compound; system; method; remark; migration barrier along the easiest direction, referenced to bulk [eV]; migration barrier in the easiest direction minus the bulk's, plus the segregation energy [eV]
diffusion of the pair of substitutional Ti and a vacancy on Rh sites along the Σ5 (310)[001] symmetric tilt grain boundary in CsCl-type RhAl; -; RPBE; "not checked against measurements; a path might leave an antisite behind; may depend on the cell's width; not relaxed in its magnetic state"; -2.09; -3.62
diffusion of the pair of substitutional Si and a vacancy on Ta sites along the (11-22) twin boundary in WC-type TaN; -; RPBE; "not checked against measurements; not relaxed in its magnetic state"; -0.86; -4.17
diffusion of the pair of substitutional Cl and a vacancy on Cu sites along the Σ5 (310)[001] symmetric tilt grain boundary in θ-CuAl2; -; RPBE; "not checked against measurements; a path might leave an antisite behind; the defect's lowest form includes an antisite, and might come apart; a lower path may exist"; 0.21; -0.59
diffusion of the O vacancy along the (100) twin boundary in monoclinic ZrO2; defect charge state 0; HSE06; "the same calculation in r2SCAN missed its lab check; a carrier is delocalized, so it depends on the cell's size; not relaxed in its magnetic state"; -0.15; -0.12